Compound	Space group	Case	Theory	Remark	Result
Ti3CrN2	Imma	-	SevenNet-l3i5 (machine-learned potential)	-	lowest zone-centre optic mode frequency (negative when imaginary) -56.38 1/cm
monoclinic GaO₅SrTa	C2/c	under uniaxial strain of +0.75% in the [010] direction	HSE	-	computed E_gap 5.19 eV
tetragonal BiFe₂Pd₉	I4/mmm	ordered, space group I4/mmm, 67% unlike pairs	r²SCAN	not the ground state	density ρ 11.53 g/cm³; mean distance to the closest neighbouring atom 2.744 Å; lattice constant a 5.581 Å; cell length c 23.65 Å
trigonal LiP₂Pd₂Sm	P3̄m1	under uniaxial strain of -1.2% in the [11̄00] direction	BEEF-vdW	-	computed E_gap 0.00 eV
tetragonal ClCs₂F₅NaSb	I4mm	-	r²SCAN	-	E_form -2.62 eV atom⁻¹
monoclinic Al₁₅La₃O₃₇Ti₅	Cc	-	HISS	-	computed E_gap 3.94 eV
orthorhombic Nb₂ReS₈V	Imm2	-	rVV10	-	compression modulus 55 GPa
tetragonal Ba₂NbO₆Ta	P4/mmm	-	GGA-PBEsol	-	density of states within about 0.2 eV of the Fermi energy 0.249 states/eV per atom